Simulation summary

Crystal & Symmetry & Case & Method & Remark & Ratio of the island's greatest width to its least & Share of the island's perimeter (taken by the step along [-111]) [%] & Share of the island's perimeter (taken by the step along [01-1] (that of faces tilted towards (111))) [%] & Share of the island's perimeter (taken by the step along [0-11] (that of faces tilted towards (100))) [%] \\
\hline
cubic W (wolfram) & Im$\bar{3}$m & large 1-ML-high island on the (211)-oriented surface, unreconstructed, Wulff shape at 0 K from the step along [-111], the step along [01-1] (that of faces tilted towards (111)) and the step along [0-11] (that of faces tilted towards (100)) & PBEsol & the same calculation in r2SCAN+rVV10 missed its lab check; not converged with the slab's thickness or the k-mesh & 2.03 & 64 & 18 & 18 \\